Crystal & Case & Functional & Remark & ¹⁷O NMR quadrupolar coupling parameter C_Q [MHz] \\
\hline
amorphous In-Zn-O with In:Zn = 1:2 & O atom (bonded to 3 In and 1 Zn; 2.71 Å from the defect) at an O vacancy holding one H (charge +1; as H on metal; the missing O was bonded to 4 In; nearest metals In at 1.9 Å, In at 2.2 Å, In at 2.5 Å, Zn at 2.9 Å and In at 2.9 Å) & HSE06 on r²SCAN geometries & such values missed their lab check; a learned potential made the glass & 3.03 \\